DFT results

Formula; Symmetry; Theory; Direct optical absorption onset E_onset at 1 μm⁻¹ [eV]; Theoretical absorption onset energy minus bandgap [eV]; Direct optical absorption onset E_onset at 10 μm⁻¹ [eV]; α at 589 nm (direct transitions only) [per μm]; Photovoltaic efficiency limit of a 0.5 μm film from direct optical transitions [%]
CaCoF5; C2/c; r2SCAN+U shifted to the HSE06 gap; 4.90; 0.53; 5.40; 0.00; 0.0
C13H11CuN3O6; #2; r2SCAN+rVV10 shifted to the HSE06 gap; 3.94; 0.29; 4.63; 0.00; 0.2
KBaSeBr; #123; r2SCAN+rVV10 shifted to the HSE06 gap; 3.20; 0.02; 3.82; 0.00; 2.8
C8H4Cu3N7; #15; r2SCAN+rVV10 shifted to the HSE06 gap; 3.10; 0.03; 3.97; 0.00; 3.3
Na2Sr3Cl8; #12; r2SCAN+rVV10 shifted to the HSE06 gap; 6.64; 0.10; 7.38; 0.00; 0.0
CsReOF6; #14; r2SCAN shifted to the HSE06 gap; 5.17; 0.01; 6.00; 0.00; 0.0
YSiSe3; #14; r2SCAN shifted to the HSE06 gap; 2.87; 0.15; 3.32; 0.00; 5.7
Bi14O20(SO4); Cm; r2SCAN shifted to the HSE06 gap + spin-orbit coupling; 3.69; 0.12; 3.95; 0.00; 0.6